Compound; Symmetry; Case; Method; Remark; Substitutional energy [eV]
Fe5Co2Ni; R3m; Mn substituting for Fe (site 2 of 5), 1 in 20; MACE-MPA-0 (machine-learned potential); -; 0.11
HfAs; R3m; Zr substituting for Hf (site 2 of 2), 1 in 14; SOGGA; -; -0.37
L21 Co2MnGa; -; Au substituting for Ga, 1 in 8; r2SCAN meta-GGA; -; 1.85
SrZrO3; Pnma, #62; In substituting for Sr, 1 in 8; r2SCAN meta-GGA; -; 5.32
YGa2Sb; P4/mmm, #123; Al substituting for Sb, 1 in 8; DFT-LDA; doubtful: it includes the strain energy of another functional's geometry; 0.11
PoSbI; C2/m, #12; Sn substituting for Sb, 1 in 12; r²SCAN+D3(BJ); -; 0.11
SiO2; C2/m; Br substituting for O (site 4 of 8), 1 in 24; HSE06 hybrid DFT; -; 6.15
Nb2GaC MAX phase; P63/mmc, #194; S substituting for C, 1 in 8; SevenNet-0 (machine-learned potential); -; -0.09
VSe; Cmcm, #63; Ta substituting for vanadium, 1 in 16; DFT (PBEsol); doubtful; 0.88
Ta2Mo2SSe7; Pm; Bi substituting for Se (site 4 of 7), 1 in 14; PET-MAD-S 1.6 (machine-learned potential); doubtful: it includes the strain energy of another functional's geometry; 2.12
rhombohedral BiFeO3; R3c; Au substituting for Fe, 1 in 8; r²SCAN+rVV10; -; 5.29
Fe6AlSi; P4/mmm; Ga substituting for Si, 1 in 4; DFT (PBEsol); -; 0.68
Cs2Li2HfSe4; C222, #21; Rb substituting for Cs, 1 in 8; HSE06 hybrid DFT; doubtful: it includes the strain energy of another functional's geometry; 0.15
CuAuO2; I4122; Sn substituting for Au, 1 in 8; DFT (PBEsol); -; -2.22
ThSi2-type YSi2; -; Ga substituting for Si, 1 in 36; SevenNet-l3i5 (machine-learned potential); -; -0.36
Ag2GeSbS4; Pmn21, #31; As substituting for S (site 2 of 3), 1 in 16; r2SCAN meta-GGA; doubtful: the cells may differ in a second way, such as a distortion that only some of them made, so their differences needn't come from the stated change; 0.47